Computed values

hydrolysis of the Si–O bond of SiH3-OH in aqueous solution, associative pathway in pure water, 3 extra explicit H2O
functional: ωB97M-V/SMD//B3LYP-D4
remark: this method missed its lab check
Gibbs energy of the reactant complex relative to the separated reactants (25 °C): 12.1 kJ/mol
Gibbs energy of the intermediate relative to the separated reactants (adduct, 25 °C): 94.6 kJ/mol
Gibbs energy of the product complex relative to the separated reactants (25 °C): 12.0 kJ/mol

rearranged form of fluorinated monoclinic HfO2(-111), with F, after adsorbing 1.5 HF per nm², removal of one surface atom as H2O(g), 1.31 nm² cell
functional: r2SCAN+rVV10
remark: not checked against measurements; a rebuilt layer, which a real surface needn't reach; an upper bound
removal energy (at the easiest site found, with any ligands taken from the surface): 1.66 eV

p(2×1)-O/Mo(110) (0.5 ML, threefold hollow), C atom (in CH3; bonded to 3 H, and to 2 Mo of the surface) of reacted Hf(MeCp)2Me(OMe) (split into C13H17HfO (on Mo and O) and CH3 (on Mo)), adsorbed at an areal density of 0.55/nm²
functional: RPBE ΔSCF on r2SCAN+rVV10 geometries
remark: not checked against measurements; other products may be lower
core-level C 1s binding-energy shift (relative to C bonded to 3 H and Hf in gaseous Hf(MeCp)2Me(OMe), after adding the adsorbate-free surface's work function): 0.30 eV

amorphous-phase Ga2O3, O atom (of those within 4 Å) whose 1s level changes most at an O vacancy (charge 0)
functional: r2SCAN with half a core hole
remark: such values missed their lab check; a learned potential made the glass; some sites include a lasting rearrangement of the glass
shift of the centroid of the O K-edge absorption (relative to the same atom without the defect, mean over 33 sites): -0.18 eV
shift of the centroid of the O K-edge absorption (relative to the same atom without the defect, lowest of 33 sites): -0.61 eV
shift of the centroid of the O K-edge absorption (relative to the same atom without the defect, highest of 33 sites): 0.33 eV
scatter (1σ) of the shift of the centroid of the O K-edge absorption (over 33 sites): 0.23 eV
shift of the centroid of the O K-edge absorption (relative to the same atom without the defect, mean over the 28 sites where it's bonded to 3 Ga): -0.17 eV